Computed values

tetraphosphorus heptoxide (P4O7) (Cc) / r2SCAN+D4 / density 2.45 g/cm3 / energy above the lowest-energy combination of other phases 131 meV atom⁻¹
MgAuGa2 (P6_3mc) / r2SCAN meta-GGA / total magnetic moment per atom 0.00 μB per atom
MoSiN2S (P3m1) / HSE06 hybrid DFT / calculated band gap Eg 2.55 eV
CsNdZnTe3 (Cmcm) / r2SCAN+rVV10 / −ΔE_rxn for O2 uptake 7.36 eV per molecule / first-step O2 uptake by mass 0.9 %